Simulation summary

r²SCAN on r²SCAN+rVV10 geometries gives a surface Ni atom (bonded to 4 Si, and to Cl of the adsorbate; 0.2 Å above the adsorbate-free surface's top heavy atom) beside intact adsorbed TaCl5 on clean NiSi(010) (Pnma setting, b the shortest axis) (coverage 0.89 per nm²) (remark: the thin slab distorts; the surface is metastable, as it has a lower form; at best metastable, as a reacted form is lower) a Bader charge on Ni in the ground state of -0.29 e and a q_Bader(Ni) with the core hole (hole charge included) of 0.06 e.